Computed values

According to r2SCAN, Ni₂Cu₄₉Ge₆ (R3̄) has a shear modulus of 51 GPa and a Young's modulus of 139 GPa. According to r2SCAN, Ca₅Pb₂O₈ (Immm) has a shear modulus of 58 GPa and a Young's modulus of 146 GPa. At the r2SCAN level, HfRe (Pm3̄m) shows a shear modulus of 83 GPa and a Young's modulus of 222 GPa. At the r2SCAN level, CoTi₂Se₄ (C2/m) shows a shear modulus of 48 GPa and a Young's modulus of 117 GPa. According to r2SCAN, Sr₆Mn₂Fe₂O₁₃ (P4/mmm) has a shear modulus of 76 GPa and a Young's modulus of 192 GPa. At the r2SCAN level, Ni₂₁Cd₂In₄SbN₇ (P4/mmm) shows a shear modulus of 66 GPa and a Young's modulus of 179 GPa. At the r2SCAN level, Ba₂GaHfO₅F (I4mm) shows a shear modulus of 80 GPa and a Young's modulus of 202 GPa. According to r2SCAN, Sr3MgZrO6 (R-3c) has a shear modulus of 56 GPa and a Young's modulus of 141 GPa. At the r2SCAN level, Pd₂AlO₆ (P2/m) shows a shear modulus of 101 GPa and a Young's modulus of 261 GPa. At the r2SCAN level, KLiPt₄Al₈ (R3̄m) shows a shear modulus of 38 GPa and a Young's modulus of 98 GPa. At the PBEsol level, MgCu₂Si₂ (I4/mmm) shows a shear modulus of 27 GPa and a Young's modulus of 75 GPa. According to r2SCAN, Al₃W₄N₈ (P6₃/mmc) has a shear modulus of 220 GPa and a Young's modulus of 532 GPa.